Calculated properties

With WC, we obtain for RhO2 (space group P42/mnm) a density of states within about 0.2 eV of the Fermi energy of 0.596 states/eV per atom.
Calculations on TaNb2C3 (space group I4/mmm, No. 139) with DFT (PBEsol) yield a density of states within about 0.2 eV of the Fermi energy of 0.300 states/eV per atom.
Calculations on Ca2SnPBr3 (space group P4/mmm, No. 123) with DFT-LDA yield a density of states within about 0.2 eV of the Fermi energy of 0.118 states/eV per atom.
Calculations on Mo2Co2NiSi4 (space group P3m1, No. 156) with DFT (PBE) yield a density of states within about 0.2 eV of the Fermi energy of 0.497 states/eV per atom.
Calculations on CoPt3AgCd3 (space group P4mm) (on the lattice of CoAu3AgCd3) with WC yield a density of states within about 0.2 eV of the Fermi energy of 0.828 states/eV per atom, a near-EF spin polarization of -60.97 % and a maximum spin magnetic moment on a single atom of 1.740 Bohr magnetons.
With RPBE, we obtain for GeGaSbS4 (space group I-4m2, No. 119) a density of states within about 0.2 eV of the Fermi energy of 0.121 states/eV per atom.
With r2SCAN meta-GGA, we obtain for SnSi5 (space group P3m1) (on the lattice of GeSi5) a density of states within about 0.2 eV of the Fermi energy of 0.059 states/eV per atom, a G_VRH of 55.47 GPa, an E_Hill of 143.6 GPa, an elastic stiffness constant C11 of 193.4 GPa, an elastic stiffness constant C12 of 82.36 GPa and an elastic stiffness constant C13 of 68.44 GPa.
Calculations on ZrPdSe4 (space group P2/m, No. 10) (-2.4% [001] uniaxial strain) with r²SCAN+rVV10 yield a density of states within about 0.2 eV of the Fermi energy of 0.255 states/eV per atom.
With DFT-LDA, we obtain for Al4C2Ge (space group R3m, No. 160) (at a pressure of 6 GPa) a density of states within about 0.2 eV of the Fermi energy of 0.279 states/eV per atom.
Calculations on L12 AlPt3 (with the lattice vectors of FePt3) with DFT (PBEsol) yield a density of states within about 0.2 eV of the Fermi energy of 0.640 states/eV per atom and a mean Fermi speed of 3.915 10⁵ m/s.
Calculations on HfZrN (space group Cmmm) (+2% uniaxial strain along [010], other dimensions held) with r2SCAN meta-GGA yield a density of states within about 0.2 eV of the Fermi energy of 0.422 states/eV per atom, a strain energy per atom of 6.596 meV/atom and a uniaxial stress (tension positive) of 6.462 GPa.
With DFT (PBEsol), we obtain for PdNiSi2 (space group Pmn21, No. 31) (-2.4% (010) biaxial strain) a density of states within about 0.2 eV of the Fermi energy of 0.294 states/eV per atom, a strain energy per atom of 12.73 meV/atom and an average in-plane stress (tensile positive) of -5.930 GPa.
Calculations on Heusler MnCo2Sb (space group Fm-3m, No. 225) with DFT (PBE) (remark: doubtful) yield a density of states within about 0.2 eV of the Fermi energy of 0.325 states/eV per atom and a near-EF spin polarization of 42.17 %.
Calculations on an atomically thin sheet of WTe2 (biaxial strain ε∥ = -1.6%) with DFT (PBEsol) yield a density of states within about 0.2 eV of the Fermi energy of 0.185 states/eV per atom, a strain energy per atom of 8.573 meV/atom and a mean in-plane 2D stress (positive = tensile) of -2.404 N/m.
Calculations on an atomically thin sheet of NbWS2Se2 with DFT (PBE) yield a density of states within about 0.2 eV of the Fermi energy of 0.611 states/eV per atom.
Calculations on RhCu5Al2 (space group R-3m, No. 166) with rev-vdW-DF2 yield a density of states within about 0.2 eV of the Fermi energy of 0.308 states/eV per atom.